DFT results

Task: estimate the HSE06 result for C on Zn's site in Zn2SnO4 [P4122] (on the 4a site with 6 O neighbours at a mean 2.13 Å) (remark: a lower state may be missing; a further charge may be stable).
Answer: highest stable charge q 2 e and lowest thermodynamically stable charge state 0.00 e

Task: estimate the DD-RSH-CAM result for interstitial As in rhombohedral Bi2Te3 [R-3m] (remark: a lower state may be missing; a further charge may be stable; this method missed its lab check).
Answer: highest stable charge q 3 e and lowest thermodynamically stable charge state -1 e

Task: estimate the DD-RSH-CAM result for O$_{i}$ in α-gallium(III) nitride (remark: a lower state may be missing; this method missed its lab check).
Answer: highest stable charge q 1 e and lowest thermodynamically stable charge state -2 e

Task: estimate the DD-RSH-CAM result for Ti$_{i}$ in monoclinic zirconium dioxide [P2$_{1}$/c] (remark: a lower state may be missing; this method missed its lab check).
Answer: highest stable charge q 4 e and lowest thermodynamically stable charge state -2 e

Q: What does DD-RSH-CAM give for Sb$_{Zn}$ in zinc-blende ZnTe (remark: a charge may not be stable; a further charge may be stable)?
A: The highest stable charge q is 2 e.

Q: What does DD-RSH-CAM give for La on Zr's site in HfZrO4 [P21] (an ordered alloy) (remark: the carriers may be the host's own; a charge may not be stable; this method missed its lab check)?
A: The highest stable charge q is 1 e.

Q: What does HSE06 give for interstitial O in 1T-HfS2 [P-3m1] (remark: a further charge may be stable; a lower state may be missing; this method missed its lab check)?
A: The highest stable charge q is 0.00 e and the lowest thermodynamically stable charge state is -2 e.

Q: What does DD-RSH-CAM give for Mn$_{i}$ in germanium-I (remark: a lower state may be missing; a further charge may be stable; this method missed its lab check)?
A: The highest stable charge q is 2 e and the lowest thermodynamically stable charge state is 0.00 e.

Q: What does DD-RSH-CAM give for interstitial Zn in alpha-GeTe [R3m] (remark: a lower state may be missing; a further charge may be stable; this method missed its lab check)?
A: The highest stable charge q is 2 e and the lowest thermodynamically stable charge state is 0.00 e.

Task: estimate the HSE06 result for Pb$_{Al}$ in α-aluminum oxide [R-3c] (remark: this method missed its lab check).
Answer: highest stable charge q 1 e and lowest thermodynamically stable charge state -1 e

Task: estimate the r²SCAN+rVV10 with HSE06 band edges result for Mo$_{Cd}$ in wurtzite cadmium sulphide [P6$_{3}$mc] (remark: a further charge may be stable).
Answer: highest stable charge q 2 e and lowest thermodynamically stable charge state 0.00 e

Q: What does DD-RSH-CAM give for S$_{O}$ in trigonal LN (remark: a further charge may be stable)?
A: The highest stable charge q is 6 e and the lowest thermodynamically stable charge state is 0.00 e.

Task: estimate the HSE06 result for Na$_{i}$ in wurtzite aluminum nitride (remark: a lower state may be missing; a further charge may be stable; this method missed its lab check).
Answer: highest stable charge q 1 e and lowest thermodynamically stable charge state 0.00 e

Task: estimate the DD-RSH-CAM result for Ga on Mg's site in rutile MgF2 [P42/mnm] (remark: this method missed its lab check).
Answer: highest stable charge q 1 e and lowest thermodynamically stable charge state -1 e

Q: What does HSE06 give for La$_{Ga}$ in alpha-gallium(III) oxide [R-3c] (remark: a further charge may be stable)?
A: The highest stable charge q is 3 e and the lowest thermodynamically stable charge state is 0.00 e.

Q: What does r²SCAN with HSE06 band edges give for La$_{Si}$ in zircon-type hafnium orthosilicate (remark: a further charge may be stable; this method missed its lab check)?
A: The highest stable charge q is 3 e and the lowest thermodynamically stable charge state is -1 e.

Q: What does r²SCAN with HSE06 band edges give for Sb$_{B}$ in cubic boron phosphide (remark: a further charge may be stable)?
A: The highest stable charge q is 2 e and the lowest thermodynamically stable charge state is 0.00 e.

Task: estimate the DD-RSH-CAM result for Si on Zn's site in zinc-blende ZnSe [F-43m] (remark: a further charge may be stable).
Answer: highest stable charge q 2 e and lowest thermodynamically stable charge state 0.00 e

Q: What does HSE06 give for interstitial Cu in monoclinic HfO2 [P21/c] (remark: a lower state may be missing; a further charge may be stable; this method missed its lab check)?
A: The highest stable charge q is 3 e and the lowest thermodynamically stable charge state is -1 e.

Q: What does DD-RSH-CAM give for Bi on Si's site in beta-Si3N4 [P63/m] (remark: a further charge may be stable; this method missed its lab check)?
A: The highest stable charge q is 1 e.

Task: estimate the HSE06 result for As$_{Se}$ in Ge$_{4}$Se$_{3}$S [P-1] (chemically ordered alloy, 2i site, 3 Ge neighbors, mean bond length 2.57 Å) (remark: not checked against measurements).
Answer: highest stable charge q 0.00 e and lowest thermodynamically stable charge state -1 e

Q: What does r²SCAN with HSE06 band edges give for In$_{Si}$ in zinc-blende GeSi (remark: a further charge may be stable; this method missed its lab check)?
A: The highest stable charge q is 0.00 e and the lowest thermodynamically stable charge state is -1 e.

Task: estimate the HSE06 result for Ti$_{i}$ in zinc-blende gallium(III) arsenide [F-43m] (remark: a lower state may be missing; a further charge may be stable; this method missed its lab check).
Answer: highest stable charge q 2 e and lowest thermodynamically stable charge state 0.00 e

Q: What does HSE06 give for Ir$_{Mo}$ in 2H-molybdenum disulphide?
A: The highest stable charge q is 1 e and the lowest thermodynamically stable charge state is -1 e.